Relaxed structures from a DFT study of an N vacancy near the interface of Si3N4 on GaN(1-100)

They can include metastable forms and reference structures, such as a clean host or a free molecule. Learned potentials proposed many of the starting structures, and made any amorphous part.

A periodic cell (Ga80H18N149Si50, net moment 1 μB), relaxed in r2SCAN:
297
Lattice="12.7344 0 0 0 10.3688 0 -0.7444 -0.0573 24.4299" pbc="T T T"
Ga 4.699 2.507 0.273
Ga 7.79 2.601 0.435
Ga 10.952 2.444 0.527
N 4.604 4.577 0.515
N 1.401 9.592 0.62
N 1.311 4.562 0.722
N 7.704 4.617 0.694
N 10.832 9.688 0.698
Ga 1.549 2.512 0.754
N 10.837 4.458 0.754
Ga 1.267 7.676 0.927
Ga 10.832 7.724 0.938
Ga 4.536 7.802 0.927
N 4.672 9.777 0.86
Ga 7.71 7.735 0.961
N 7.744 9.673 0.976
N 6.223 2.017 1.531
N 9.337 1.953 1.536
Ga 12.525 10.331 1.53
N 12.549 1.916 1.567
Ga 2.979 5.136 1.566
Ga 2.949 0.017 1.724
Ga 9.339 0.016 1.734
Ga 9.282 5.139 1.739
Ga 12.447 5.126 1.706
Ga 6.116 5.166 1.676
N 2.915 7.088 1.748
Ga 6.191 0.088 1.786
N 6.094 7.105 1.828
N 9.274 7.079 1.877
N 12.408 7.087 1.857
Ga 2.915 2.46 3.374
Ga 12.487 2.523 3.448
Ga 6.144 2.58 3.412
Ga 9.312 2.555 3.438
N 2.953 4.45 3.411
N 12.504 9.701 3.429
N 6.118 4.516 3.492
N 9.292 4.494 3.546
N 12.471 4.473 3.522
N 2.949 9.652 3.525
N 9.333 9.712 3.55
Ga 2.924 7.702 3.578
Ga 12.464 7.743 3.628
Ga 6.113 7.755 3.617
Ga 9.296 7.75 3.647
N 6.144 9.718 3.576
N 4.536 1.919 4.348
N 1.338 1.905 4.41
N 7.721 1.935 4.39
N 10.899 1.915 4.395
Ga 1.359 5.104 4.398
Ga 4.516 5.119 4.412
Ga 1.342 10.323 4.406
Ga 4.533 10.335 4.441
Ga 10.939 10.337 4.425
Ga 10.893 5.134 4.465
Ga 7.7 5.152 4.456
N 1.338 7.063 4.483
N 4.513 7.077 4.489
N 7.696 7.103 4.524
N 10.884 7.089 4.536
Ga 7.739 10.355 4.463
Ga 4.537 2.558 6.227
N 1.351 9.678 6.244
Ga 1.359 2.548 6.253
Ga 10.911 2.544 6.26
Ga 7.724 2.561 6.252
N 1.366 4.498 6.255
N 4.534 4.505 6.258
N 7.707 4.508 6.284
N 10.895 4.494 6.298
Ga 1.348 7.72 6.304
Ga 4.525 7.737 6.31
Ga 7.705 7.744 6.338
Ga 10.89 7.731 6.346
N 4.529 9.696 6.268
N 7.734 9.699 6.277
N 10.933 9.689 6.264
N 2.956 1.919 7.178
N 6.126 1.934 7.184
N 9.317 1.916 7.187
N 12.509 1.907 7.197
Ga 2.952 5.142 7.199
Ga 9.295 5.134 7.223
Ga 12.504 5.125 7.194
Ga 6.119 5.15 7.211
N 2.938 7.095 7.22
N 6.11 7.104 7.239
N 9.289 7.087 7.245
N 12.493 7.079 7.22
Ga -0.216 10.322 7.195
Ga 2.933 10.332 7.176
Ga 6.131 10.348 7.159
Ga 9.334 10.332 7.17
Ga 9.328 2.547 9.043
Ga 2.97 2.575 9.026
Ga 6.144 2.587 9.049
N -0.222 4.479 9.031
N 2.973 4.523 9.046
Ga -0.255 7.717 9.043
Ga 2.94 7.748 9.042
N -0.197 9.672 9.029
N 2.947 9.703 9.009
N 6.139 9.719 8.97
N 9.331 9.674 8.98
Ga -0.209 2.529 9.053
N 6.132 4.529 9.051
N 9.281 4.494 9.061
Ga 9.272 7.72 9.075
Ga 6.119 7.763 9.068
Ga 4.554 0.028 9.865
Ga 7.742 -0.022 9.867
Ga 10.899 5.089 9.946
N 10.878 7.042 9.937
N 1.341 7.086 9.942
Ga 10.921 10.284 9.909
N 1.406 1.903 9.987
N 7.742 1.941 9.987
N 10.93 1.87 9.968
N 4.542 1.986 10.001
Ga 1.368 5.126 9.958
Ga 4.565 5.17 10.008
Ga 7.696 5.15 10.036
N 4.522 7.122 9.977
N 7.68 7.101 10.033
Ga 1.384 10.318 9.991
N 7.75 9.683 11.635
N 4.607 9.778 11.637
Ga 1.289 7.733 11.746
N 10.939 9.584 11.689
Ga 1.452 2.523 11.832
Ga 10.966 2.456 11.824
N 10.895 4.398 11.751
N 1.4 4.467 11.781
Ga 10.826 7.642 11.759
Ga 4.481 7.82 11.776
Ga 7.789 2.596 11.851
Ga 4.557 2.672 11.864
N 7.652 4.548 11.9
N 4.602 4.619 11.876
Ga 7.643 7.759 11.89
N 1.424 9.691 11.853
Ga 6.218 0.05 12.538
N 6.165 1.971 12.642
N -0.307 6.961 12.632
Ga 9.351 10.147 12.617
N -0.102 1.852 12.75
Ga -0.242 4.962 12.706
N 2.848 7.104 12.701
N 9.374 1.737 12.785
Ga 9.326 4.961 12.784
Ga 2.936 5.17 12.759
N 9.264 6.944 12.764
Ga -0.237 10.246 12.75
Ga 3.131 10.337 12.762
N 5.995 7.372 12.93
N 3.029 1.931 12.976
Ga 6.115 5.301 13.038
H 6.157 2.149 13.649
N 3.838 9.175 14.141
H 11.955 9.893 14.137
Si 2.667 7.989 14.225
N 8.962 9.207 14.207
Si -0.298 7.424 14.298
N 9.304 3.891 14.37
N -0.306 4.048 14.35
N 3.164 4.355 14.412
Si 9.278 7.549 14.441
Si 5.451 8.563 14.354
N 6.366 9.981 14.367
Si 9.578 2.199 14.505
Si -0.106 2.386 14.459
Si 2.91 2.668 14.647
N 1.054 8.459 14.611
N 6.021 5.004 14.987
N 10.881 7.519 14.961
N 11.164 1.784 15.125
Si 7.872 10.051 15.182
N 1.401 2.154 15.397
N 0.291 6.294 15.422
H 11.168 0.864 15.549
Si 4.475 4.432 15.52
N 8.43 6.331 15.492
N 8.579 1.241 15.623
N 2.876 7.155 15.686
N 5.574 7.582 15.749
N 4.27 2.662 15.805
Si 9.19 4.692 15.856
Si -0.35 4.829 15.851
H 10.937 7.3 15.95
Si 6.767 6.318 16.029
Si 1.276 7.454 16.094
H 7.337 3.525 16.45
N 10.788 4.858 16.518
N 7.686 9.052 16.542
Si 4.194 7.125 16.687
H 6.709 8.819 16.693
N 2.238 0.119 16.886
N 8.26 3.572 16.882
N 4.264 5.382 16.983
Si 1.627 1.766 17.143
H 1.6 4.879 17.111
N 0.66 4.514 17.237
Si 8.661 1.895 17.294
Si 4.432 2.249 17.469
H 9.919 9.765 17.548
N 0.808 8.031 17.573
Si 1.048 9.734 17.846
N 6.621 6.264 17.889
Si 8.548 9.468 17.934
N 12.054 9.958 17.942
N 4.799 0.605 18.012
Si 10.882 5.349 18.128
N 3.846 8.112 18.074
Si 3.439 9.857 18.093
N 2.859 2.523 18.153
N 5.631 3.301 18.229
Si 5.377 5.102 18.243
N 7.761 0.67 18.295
N 0.248 2.013 18.278
N 10.113 2.128 18.275
N 10.927 7.043 18.311
Si 12.099 8.224 18.48
Si 11.51 1.059 18.707
Si 0.392 3.716 18.732
H 2.328 6.215 18.87
Si 6.228 0.279 19.006
N 9.351 5.14 18.978
N 8.479 8.081 18.953
N 11.598 4.232 19.25
N 2.097 9.881 19.233
Si 6.875 7.513 19.268
Si 9.986 3.529 19.415
Si 9.554 6.848 19.392
Si 3.421 7.02 19.41
N 6.059 9.01 19.396
N 4.764 5.867 19.698
Si 5.822 2.787 19.898
Si 2.779 2.893 19.878
N 1.588 4.178 19.929
H 7.546 4.358 19.874
N -0.127 8.389 20.09
H 5.342 8.938 20.114
N 11.053 0.468 20.362
N 6.045 1.183 20.48
N 4.341 3.284 20.506
Si 1.498 8.979 20.527
N 7.001 3.841 20.568
N 2.83 7.869 20.807
N 9.496 2.845 20.944
H -0.596 3.321 20.988
N 9.998 6.896 21.01
N 6.902 7.22 20.994
N 2.168 1.83 21.055
Si 4.787 4.821 21.106
H 10.715 6.192 21.212
Si 11.879 9.521 21.176
H 7.043 6.261 21.276
H 2.885 1.246 21.474
Si 1.765 4.998 21.479
Si 10.651 1.713 21.57
N -0.588 2.509 21.597
N 0.693 9.833 21.82
Si 8.056 3.242 21.869
N 3.368 5.257 21.88
Si 1.007 2.328 22.208
Si 5.933 0.999 22.255
N 1.175 6.41 22.374
Si 9.799 7.83 22.391
Si 6.949 8.263 22.435
H 11.586 3.895 22.49
Si 2.634 7.481 22.493
N 10.993 9.062 22.543
N 8.525 9.034 22.636
N 1.245 3.936 22.684
N 5.603 4.873 22.669
N 5.756 9.582 22.659
N 7.149 2.104 22.886
N 8.468 4.611 22.853
N 11.471 4.844 22.868
N 2.688 9.206 23.098
N 4.466 1.268 23.198
N 10.158 1.32 23.204
Si 0.346 5.203 23.446
Si 4.115 5.373 23.422
Si 9.838 10.022 23.39
Si 1.222 10.081 23.406
Si 7.016 5.342 23.52
Si 4.184 9.956 23.506
N 1.1 1.397 23.638
Si 9.97 5.159 23.581
N 6.915 7.037 23.649
N 9.909 6.822 23.736
N 3.794 7.006 23.656
H 0.004 6.761 24.12
H 6.95 9.873 24.419

A periodic cell (Ga80H18N149Si50, charge +1), relaxed in r2SCAN:
297
Lattice="12.7344 0 0 0 10.3688 0 -0.7444 -0.0573 24.4299" pbc="T T T"
Ga 4.983 2.559 0.161
Ga 7.858 2.595 0.439
Ga 10.942 2.44 0.526
N 4.562 4.459 0.492
N 1.419 9.616 0.631
N 1.296 4.553 0.72
N 7.696 4.605 0.699
N 10.835 9.68 0.704
Ga 1.448 2.519 0.755
N 10.829 4.453 0.755
Ga 1.27 7.685 0.93
Ga 10.83 7.718 0.941
Ga 4.534 7.785 0.939
N 4.698 9.76 0.856
Ga 7.71 7.72 0.96
N 7.753 9.661 0.977
N 9.344 1.942 1.549
N 6.237 2.007 1.531
Ga 12.517 10.318 1.545
N 12.521 1.903 1.578
Ga 2.943 5.129 1.588
Ga 2.988 0.008 1.699
Ga 9.346 0.001 1.746
Ga 6.117 5.147 1.692
Ga 9.281 5.138 1.749
Ga 12.434 5.133 1.712
Ga 6.208 0.065 1.795
N 2.912 7.08 1.754
N 6.088 7.081 1.828
N 9.272 7.075 1.88
N 12.411 7.092 1.857
Ga 2.921 2.49 3.392
Ga 6.142 2.579 3.437
N 2.952 4.466 3.422
N 12.505 9.702 3.433
Ga 12.482 2.529 3.465
Ga 9.314 2.554 3.456
N 6.111 4.511 3.499
N 12.47 4.478 3.523
N 2.952 9.678 3.499
N 9.289 4.491 3.55
Ga 2.921 7.714 3.583
Ga 6.113 7.747 3.624
Ga 12.462 7.744 3.635
N 6.146 9.714 3.577
N 9.335 9.708 3.556
Ga 9.296 7.746 3.655
N 1.347 1.909 4.397
N 4.535 1.922 4.351
N 7.719 1.93 4.389
N 10.9 1.914 4.402
Ga 1.352 5.116 4.412
Ga 4.514 5.131 4.428
Ga 1.343 10.328 4.409
Ga 4.535 10.339 4.448
Ga 10.939 10.335 4.438
Ga 10.891 5.135 4.476
Ga 7.701 5.151 4.468
N 1.339 7.075 4.485
N 4.509 7.089 4.49
N 7.693 7.1 4.526
N 10.884 7.088 4.538
Ga 7.742 10.349 4.474
Ga 4.539 2.561 6.242
N 1.355 9.683 6.24
Ga 1.362 2.55 6.257
Ga 10.912 2.545 6.272
Ga 7.724 2.56 6.264
N 1.366 4.5 6.256
N 4.534 4.508 6.261
N 7.706 4.506 6.288
N 10.895 4.493 6.301
Ga 1.348 7.725 6.314
Ga 4.525 7.741 6.321
Ga 7.705 7.742 6.347
N 4.528 9.699 6.266
N 7.734 9.697 6.281
N 10.934 9.687 6.268
Ga 10.89 7.73 6.355
N 2.956 1.921 7.179
N 6.126 1.933 7.187
N 9.317 1.914 7.189
N 12.513 1.907 7.195
Ga 2.951 5.145 7.208
Ga 9.295 5.134 7.232
Ga 12.503 5.126 7.204
Ga 6.12 5.151 7.222
N 2.937 7.097 7.222
N 6.11 7.104 7.241
N 9.289 7.086 7.247
N 12.494 7.08 7.222
Ga -0.213 10.322 7.201
Ga 2.934 10.335 7.183
Ga 6.131 10.347 7.166
Ga 9.335 10.329 7.178
Ga 2.97 2.575 9.034
N -0.22 4.478 9.034
N 2.973 4.523 9.049
Ga 2.941 7.748 9.05
N -0.194 9.672 9.029
N 2.948 9.703 9.01
N 6.139 9.718 8.972
N 9.332 9.673 8.983
Ga -0.207 2.528 9.058
Ga 9.329 2.546 9.052
Ga 6.145 2.586 9.059
N 6.133 4.528 9.055
N 9.281 4.492 9.065
Ga -0.255 7.717 9.05
Ga 9.273 7.719 9.083
Ga 6.12 7.763 9.077
Ga 4.555 0.027 9.871
Ga 7.743 -0.023 9.873
N 10.88 7.04 9.94
N 1.341 7.085 9.946
Ga 10.922 10.283 9.913
N 1.407 1.902 9.99
N 7.743 1.939 9.99
N 10.932 1.869 9.969
N 4.542 1.986 10.003
Ga 1.368 5.126 9.964
Ga 7.697 5.149 10.044
Ga 10.9 5.088 9.953
Ga 4.565 5.17 10.015
N 4.522 7.121 9.981
N 7.681 7.1 10.037
Ga 1.385 10.317 9.998
N 7.751 9.682 11.638
N 4.608 9.776 11.641
N 10.941 9.582 11.69
Ga 1.453 2.522 11.836
Ga 10.968 2.455 11.828
N 10.897 4.397 11.754
N 1.401 4.466 11.785
Ga 10.828 7.641 11.765
Ga 1.29 7.732 11.752
Ga 4.481 7.819 11.783
Ga 7.791 2.595 11.857
Ga 4.559 2.671 11.87
N 7.654 4.546 11.904
N 4.602 4.618 11.88
Ga 7.645 7.759 11.896
N 1.425 9.69 11.856
Ga 6.219 0.049 12.543
N 6.166 1.97 12.646
N -0.306 6.961 12.638
Ga 9.353 10.146 12.619
Ga -0.24 4.962 12.71
N 2.849 7.104 12.706
N 9.376 1.737 12.788
N -0.1 1.85 12.753
Ga 9.328 4.96 12.789
Ga 2.937 5.17 12.764
N 9.266 6.942 12.768
Ga -0.236 10.245 12.754
Ga 3.132 10.335 12.767
N 5.996 7.37 12.934
N 3.03 1.929 12.978
Ga 6.117 5.301 13.04
H 6.157 2.147 13.652
N 3.84 9.174 14.146
H 11.953 9.886 14.138
Si 2.668 7.989 14.231
N 8.963 9.206 14.208
Si -0.297 7.427 14.306
N 9.307 3.89 14.375
N -0.302 4.048 14.354
N 3.166 4.353 14.416
Si 9.28 7.55 14.444
Si 5.453 8.563 14.358
N 6.368 9.98 14.372
Si 9.581 2.198 14.508
Si -0.105 2.385 14.461
Si 2.913 2.666 14.647
N 1.056 8.461 14.621
N 6.024 5.003 14.99
N 10.882 7.521 14.968
N 11.166 1.782 15.129
Si 7.874 10.05 15.184
N 1.404 2.151 15.399
N 0.29 6.297 15.431
H 11.17 0.856 15.541
Si 4.478 4.431 15.521
N 8.434 6.33 15.497
N 8.581 1.239 15.627
N 2.878 7.155 15.693
N 4.275 2.659 15.805
N 5.579 7.581 15.754
Si 9.193 4.692 15.86
Si -0.348 4.829 15.853
Si 6.771 6.315 16.027
H 10.936 7.294 15.955
Si 1.277 7.455 16.101
H 7.343 3.522 16.448
N 10.791 4.855 16.526
N 7.691 9.05 16.545
Si 4.198 7.124 16.688
H 6.715 8.809 16.693
N 2.241 0.115 16.893
N 8.263 3.571 16.888
N 4.267 5.38 16.986
Si 1.63 1.762 17.138
H 1.601 4.881 17.116
N 0.661 4.514 17.24
Si 8.664 1.894 17.293
Si 4.437 2.246 17.466
N 0.819 8.028 17.589
H 9.927 9.761 17.552
N 6.628 6.261 17.893
Si 8.555 9.464 17.934
Si 1.053 9.732 17.855
N 4.804 0.603 18.019
N 12.059 9.952 17.956
Si 10.891 5.342 18.135
N 3.852 8.111 18.08
Si 3.445 9.855 18.095
N 2.864 2.519 18.151
N 5.633 3.298 18.235
Si 5.383 5.101 18.241
N 7.767 0.667 18.302
N 0.251 2.008 18.276
N 10.114 2.123 18.282
N 10.942 7.036 18.329
Si 12.11 8.22 18.495
Si 11.512 1.058 18.705
Si 0.391 3.708 18.725
H 2.326 6.214 18.886
Si 6.236 0.272 19.002
N 9.357 5.135 18.987
N 8.487 8.078 18.958
N 2.107 9.884 19.243
N 11.602 4.22 19.261
Si 6.884 7.507 19.262
Si 9.99 3.523 19.416
Si 9.562 6.843 19.394
Si 3.424 7.021 19.41
N 6.068 9.005 19.403
N 4.767 5.864 19.696
Si 5.821 2.784 19.897
Si 2.781 2.891 19.868
N 1.586 4.17 19.926
H 7.543 4.355 19.878
N -0.117 8.397 20.109
H 5.325 8.927 20.092
N 11.064 0.478 20.373
N 6.049 1.179 20.483
N 4.34 3.278 20.515
Si 1.507 8.983 20.537
N 6.998 3.84 20.576
N 2.842 7.872 20.816
N 2.159 1.829 21.041
N 9.502 2.843 20.954
H -0.57 3.27 20.995
N 9.998 6.889 21.016
N 6.903 7.209 20.994
Si 4.788 4.822 21.096
H 10.716 6.186 21.216
Si 11.89 9.533 21.186
H 7.112 6.259 21.27
H 2.827 1.155 21.388
Si 1.757 4.999 21.458
Si 10.653 1.709 21.583
N -0.582 2.5 21.66
N 0.705 9.853 21.837
Si 8.061 3.24 21.866
N 3.362 5.273 21.859
Si 5.955 0.985 22.239
Si 1.034 2.33 22.222
N 1.161 6.408 22.357
Si 9.806 7.827 22.391
Si 6.955 8.251 22.429
H 11.59 3.886 22.494
Si 2.633 7.45 22.488
N 10.997 9.064 22.549
N 8.526 9.027 22.644
N 1.264 3.943 22.684
N 5.581 4.836 22.689
N 5.759 9.579 22.659
N 7.152 2.096 22.892
N 8.458 4.606 22.861
N 11.469 4.839 22.872
N 2.703 9.187 23.107
N 4.468 1.257 23.195
N 10.152 1.316 23.217
Si 0.343 5.203 23.432
Si 4.081 5.329 23.411
Si 9.838 10.015 23.397
Si 1.252 10.091 23.416
Si 7.002 5.332 23.521
Si 4.197 9.931 23.509
Si 9.966 5.157 23.581
N 6.898 7.027 23.646
N 1.208 1.426 23.673
N 9.907 6.819 23.739
N 3.751 6.95 23.693
H 0.027 6.775 24.116
H 6.964 9.86 24.421

A periodic cell (Ga80H18N149Si50, net moment 1 μB), relaxed in r2SCAN:
297
Lattice="12.7344 0 0 0 10.3688 0 -0.7444 -0.0573 24.4299" pbc="T T T"
Ga 4.908 2.515 0.222
Ga 0.881 2.679 0.33
Ga 7.852 2.601 0.441
Ga 10.994 2.473 0.48
N 4.537 4.445 0.49
N 1.436 9.656 0.646
N 7.677 4.611 0.698
N 1.236 4.651 0.676
N 10.838 9.687 0.688
N 10.802 4.519 0.775
Ga 1.276 7.726 0.923
Ga 10.817 7.736 0.939
Ga 4.512 7.791 0.939
N 4.711 9.746 0.853
Ga 7.696 7.729 0.959
N 7.765 9.669 0.976
N 6.246 2.001 1.538
N 9.363 1.965 1.524
Ga 2.906 5.106 1.561
Ga 12.533 10.306 1.568
Ga 9.363 0.025 1.73
Ga 3.023 0.172 1.733
N 12.497 1.851 1.689
Ga 6.094 5.141 1.685
Ga 12.406 5.186 1.716
Ga 6.212 0.057 1.793
Ga 9.26 5.16 1.753
N 2.9 7.067 1.75
N 6.075 7.076 1.822
N 9.256 7.095 1.883
N 12.406 7.133 1.855
Ga 2.971 2.417 3.351
Ga 6.156 2.568 3.44
Ga 9.337 2.557 3.436
N 2.95 4.419 3.392
Ga 12.51 2.528 3.492
N 6.113 4.503 3.496
N 12.473 4.484 3.519
N 2.966 9.662 3.506
N 9.348 9.72 3.55
N 12.513 9.687 3.461
N 9.289 4.495 3.552
Ga 2.923 7.715 3.569
Ga 6.11 7.737 3.618
Ga 12.468 7.742 3.642
N 6.158 9.704 3.58
Ga 9.297 7.758 3.653
N 1.383 1.901 4.41
N 4.573 1.909 4.388
N 7.742 1.93 4.388
N 10.908 1.921 4.42
Ga 1.367 5.096 4.395
Ga 4.503 5.109 4.407
Ga 1.364 10.319 4.406
Ga 4.543 10.325 4.449
Ga 10.951 10.342 4.438
Ga 7.701 5.148 4.463
Ga 10.893 5.133 4.471
N 1.348 7.056 4.485
N 4.508 7.069 4.487
N 7.695 7.098 4.526
N 10.882 7.086 4.539
Ga 7.753 10.35 4.465
Ga 4.554 2.552 6.244
N 1.365 9.674 6.248
Ga 1.385 2.541 6.252
Ga 10.919 2.543 6.275
Ga 7.736 2.556 6.257
N 1.375 4.492 6.255
N 4.537 4.502 6.257
N 7.71 4.503 6.288
N 10.9 4.493 6.304
Ga 1.356 7.716 6.304
Ga 4.529 7.728 6.311
Ga 7.708 7.74 6.341
Ga 10.895 7.728 6.35
N 4.54 9.685 6.274
N 7.744 9.695 6.28
N 10.94 9.686 6.274
N -0.208 1.904 7.197
N 2.972 1.913 7.191
N 6.143 1.929 7.197
N 9.325 1.913 7.198
Ga 2.957 5.138 7.201
Ga 6.123 5.146 7.213
Ga 9.299 5.132 7.226
Ga 12.513 5.122 7.194
N 2.944 7.089 7.224
N 6.115 7.099 7.241
N 9.293 7.085 7.247
N 12.5 7.076 7.221
Ga -0.203 10.318 7.196
Ga 2.944 10.326 7.181
Ga 6.141 10.343 7.163
Ga 9.342 10.328 7.176
Ga 2.98 2.571 9.033
N -0.214 4.476 9.032
N 2.98 4.52 9.049
Ga -0.247 7.715 9.043
Ga 2.948 7.745 9.044
N -0.188 9.67 9.031
N 2.956 9.699 9.015
N 6.148 9.715 8.974
N 9.338 9.671 8.986
Ga -0.197 2.525 9.052
Ga 9.335 2.544 9.051
Ga 6.156 2.583 9.057
N 6.138 4.526 9.054
N 9.286 4.492 9.065
Ga 9.278 7.718 9.078
Ga 6.125 7.76 9.071
Ga 4.563 0.025 9.868
Ga 10.906 5.087 9.946
N 10.885 7.039 9.938
N 1.347 7.083 9.945
Ga 7.75 10.345 9.872
Ga 10.929 10.282 9.91
N 1.415 1.9 9.991
N 7.751 1.938 9.996
N 10.94 1.868 9.969
N 4.552 1.984 10.007
Ga 1.375 5.124 9.958
Ga 7.702 5.148 10.039
Ga 4.571 5.168 10.011
N 4.529 7.119 9.981
N 7.686 7.099 10.037
Ga 1.393 10.315 9.993
N 7.757 9.681 11.639
N 4.614 9.776 11.641
Ga 1.295 7.732 11.747
N 10.946 9.582 11.691
Ga 1.459 2.521 11.833
Ga 10.974 2.454 11.823
N 10.901 4.396 11.751
N 1.406 4.466 11.782
Ga 10.832 7.64 11.759
Ga 4.487 7.818 11.779
Ga 7.797 2.595 11.857
Ga 4.566 2.671 11.868
N 7.658 4.546 11.903
N 4.608 4.617 11.88
Ga 7.649 7.758 11.893
N 1.431 9.689 11.856
Ga 6.225 0.049 12.541
N 6.173 1.97 12.649
N -0.301 6.961 12.634
Ga 9.359 10.145 12.619
Ga -0.235 4.962 12.704
N 2.854 7.104 12.704
N 9.383 1.736 12.787
N -0.095 1.849 12.75
Ga 9.333 4.96 12.784
Ga 2.942 5.169 12.76
N 9.271 6.942 12.766
Ga -0.23 10.244 12.752
Ga 3.138 10.335 12.763
N 6.001 7.371 12.934
N 3.036 1.929 12.976
Ga 6.122 5.301 13.039
H 6.163 2.146 13.655
N 3.843 9.174 14.144
H 11.96 9.892 14.138
Si 2.671 7.99 14.228
N 8.967 9.205 14.209
N -0.3 4.047 14.347
Si -0.293 7.425 14.3
N 9.308 3.89 14.37
N 3.167 4.354 14.414
Si 9.283 7.548 14.442
Si 5.455 8.562 14.356
N 6.371 9.979 14.37
Si 9.585 2.198 14.506
Si -0.1 2.385 14.457
Si 2.917 2.666 14.644
N 1.059 8.461 14.615
N 6.025 5.005 14.99
N 10.887 7.519 14.963
N 11.171 1.784 15.126
Si 7.878 10.05 15.183
N 1.408 2.149 15.393
N 0.296 6.295 15.423
H 11.175 0.863 15.549
Si 4.479 4.432 15.52
N 8.434 6.33 15.495
N 8.585 1.239 15.623
N 2.881 7.156 15.689
N 4.281 2.66 15.799
Si -0.347 4.829 15.846
N 5.579 7.582 15.753
Si 9.193 4.692 15.856
Si 6.771 6.317 16.03
H 10.943 7.303 15.952
Si 1.28 7.454 16.097
H 7.341 3.522 16.445
N 10.792 4.86 16.514
N 7.692 9.052 16.544
Si 4.198 7.125 16.69
H 6.715 8.819 16.695
N 2.245 0.114 16.887
N 8.264 3.57 16.881
N 4.265 5.38 16.984
Si 1.632 1.761 17.135
H 1.601 4.873 17.107
N 0.66 4.509 17.229
Si 8.666 1.894 17.291
Si 4.44 2.247 17.462
N 0.821 8.026 17.582
H 9.926 9.763 17.55
N 6.621 6.263 17.893
Si 8.554 9.467 17.936
Si 1.056 9.73 17.851
N 12.063 9.951 17.938
N 4.806 0.605 18.013
N 2.866 2.522 18.139
Si 10.889 5.349 18.124
N 3.851 8.112 18.079
Si 3.446 9.858 18.095
N 5.637 3.301 18.225
Si 5.377 5.102 18.244
N 7.767 0.67 18.297
N 0.252 2.006 18.268
N 10.118 2.125 18.269
N 10.94 7.042 18.32
Si 12.113 8.222 18.49
Si 11.514 1.052 18.7
Si 0.387 3.707 18.719
H 2.318 6.229 18.893
Si 6.235 0.277 19.005
N 9.354 5.138 18.965
N 8.483 8.079 18.953
N 11.599 4.227 19.245
N 2.106 9.887 19.239
Si 6.88 7.512 19.265
Si 9.987 3.528 19.406
Si 9.558 6.843 19.386
Si 3.422 7.027 19.418
N 6.065 9.01 19.397
N 4.756 5.862 19.698
Si 5.828 2.787 19.891
Si 2.784 2.901 19.857
N 1.587 4.177 19.905
H 7.544 4.363 19.879
N -0.109 8.4 20.099
H 5.337 8.934 20.104
N 11.053 0.458 20.346
N 6.049 1.183 20.482
N 4.344 3.276 20.494
Si 1.508 8.997 20.543
N 6.996 3.847 20.572
N 2.85 7.886 20.82
N 9.492 2.849 20.933
N 2.177 1.843 21.038
H -0.614 3.316 21.015
N 9.977 6.874 21.008
N 6.888 7.21 20.989
Si 4.775 4.814 21.101
H 10.669 6.151 21.23
Si 11.885 9.525 21.183
H 7.07 6.256 21.267
Si 1.737 5.011 21.445
H 2.885 1.249 21.452
Si 10.634 1.694 21.553
N -0.594 2.484 21.597
N 0.695 9.854 21.843
Si 8.057 3.244 21.867
N 3.341 5.225 21.86
Si 5.943 0.993 22.249
Si 1.019 2.343 22.184
N 1.154 6.437 22.325
Si 9.787 7.822 22.377
Si 6.942 8.253 22.429
H 11.539 3.944 22.483
Si 2.616 7.486 22.498
N 10.985 9.044 22.529
N 8.511 9.02 22.621
N 1.185 3.972 22.653
N 5.566 4.847 22.685
N 5.75 9.584 22.653
N 11.422 4.905 22.817
N 7.138 2.107 22.887
N 8.441 4.611 22.862
N 2.694 9.206 23.107
N 4.458 1.259 23.207
N 10.098 1.285 23.15
Si 0.296 5.274 23.397
Si 4.055 5.316 23.41
Si 9.826 10.003 23.375
Si 1.244 10.122 23.431
Si 6.982 5.336 23.523
Si 4.195 9.933 23.522
Si 9.938 5.181 23.594
N 6.875 7.032 23.645
N 1.212 1.465 23.656
N 9.871 6.84 23.738
N 3.72 6.939 23.689
H 0.01 6.891 24.066
H 6.968 9.871 24.42
